Computed values

amorphous ternary oxide containing gallium and zinc in a mole ratio of 1 to 1, O atom (bonded to 2 Ga and 1 Zn; 2.04 Å from the defect) at an O vacancy (charge +2; the missing O was bonded to 2 Ga and 1 Zn; nearest metals Ga at 2.0 Å, Ga at 2.1 Å, Zn at 2.1 Å, Ga at 2.2 Å and Ga at 3.2 Å) by LAK on r²SCAN geometries (remark: such values missed their lab check; a learned potential made the glass; includes a lasting rearrangement of the glass) → quadrupole coupling C_Q of ¹⁷O 5.45 MHz
In-Ga-Zn oxide (amorphous, 2:1:2 metal atomic ratio), O atom (bonded to 1 In and 3 Zn; 3.33 Å from the defect) at an O vacancy (charge +2; the missing O was bonded to 2 In and 1 Ga; nearest metals Ga at 2.0 Å, In at 2.4 Å, In at 2.4 Å, Zn at 3.1 Å and Ga at 3.3 Å) by r2SCAN meta-GGA (remark: such values missed their lab check; a learned potential made the glass) → quadrupole coupling C_Q of ¹⁷O -2.27 MHz, field-gradient asymmetry η 0.09
amorphous In-Ga-Zn oxide (In:Ga:Zn = 3:1:2), O atom (bonded to 3 In and 1 Ga; 2.83 Å from the defect) at an O vacancy holding two H (charge 0; as two H on metals; the missing O was bonded to 1 In and 2 Zn; nearest metals Zn at 2.0 Å, In at 2.0 Å, Zn at 2.3 Å, In at 3.2 Å and Ga at 3.5 Å) by HSE06 on r²SCAN geometries (remark: such values missed their lab check; a learned potential made the glass) → quadrupole coupling C_Q of ¹⁷O 3.09 MHz
amorphous ternary oxide containing indium and gallium in a mole ratio of 2 to 1, O atom (neighbours In at 2.03 Å (which has 5 O), Ga at 2.08 Å (5 O), In at 2.26 Å (6 O), In at 2.33 Å (6 O); 2.65 Å from the defect) at an O vacancy holding one H (charge -1; as H on metal; the missing O was bonded to 2 In and 1 Ga; nearest metals Ga at 1.8 Å, In at 2.0 Å, In at 2.4 Å, In at 3.4 Å and In at 3.5 Å) by LAK on r²SCAN geometries (remark: such values missed their lab check; a learned potential made the glass; it may ionize in a larger cell; metals trap two of the electrons, and in HSE06 such forms are almost never as stable as charge +1; includes a lasting rearrangement of the glass) → quadrupole coupling C_Q of ¹⁷O 3.94 MHz, field-gradient asymmetry η 0.03
low-density amorphous InGaZnO4 (4.75 g/cm³), O atom (bonded to 1 In, 1 Ga and 2 Zn; 3.19 Å from the defect) at two interstitial H from a split H2 (charge 0; as one H on metal and a hydroxyl; the metals nearest to either H are In at 1.7 Å, Zn at 2.4 Å, Zn at 2.4 Å, In at 2.8 Å and Zn at 3.4 Å) by HSE06 on r²SCAN geometries (remark: such values missed their lab check; a learned potential made the glass; the structure isn't a minimum in HSE06) → quadrupole coupling C_Q of ¹⁷O -3.60 MHz
amorphous In-Zn oxide (In:Zn = 1:2), O atom (bonded to 2 In and 2 Zn; 2.93 Å from the defect) at an O vacancy (charge +2; the missing O was bonded to 2 In and 2 Zn; nearest metals Zn at 2.2 Å, In at 2.5 Å, In at 2.6 Å, Zn at 2.7 Å and Zn at 3.1 Å) by LAK on r²SCAN geometries (remark: such values missed their lab check; a learned potential made the glass) → quadrupole coupling C_Q of ¹⁷O 1.75 MHz
amorphous ternary oxide containing indium and gallium in a mole ratio of 1 to 1, O atom (bonded to 3 In; 2.20 Å from the defect) at interstitial H (charge +1; as a hydroxyl; nearest metals In at 2.6 Å, In at 2.6 Å, In at 3.0 Å, In at 3.4 Å and In at 3.4 Å) by r2SCAN meta-GGA (remark: such values missed their lab check; a learned potential made the glass; the sign means little, as η is near 1) → quadrupole coupling C_Q of ¹⁷O -2.96 MHz, field-gradient asymmetry η 0.91
In-Ga-Zn oxide (amorphous, 1:2:1 metal atomic ratio), O atom (bonded to 1 In, 1 Ga and 2 Zn; 2.99 Å from the defect) at an O vacancy holding one H (charge +1; as H on metal; the missing O was bonded to 1 In and 2 Ga; nearest metals Ga at 1.6 Å, Ga at 2.8 Å, In at 2.8 Å, In at 2.9 Å and Zn at 3.2 Å) by HSE06 on r²SCAN geometries (remark: such values missed their lab check; a learned potential made the glass) → quadrupole coupling C_Q of ¹⁷O -2.03 MHz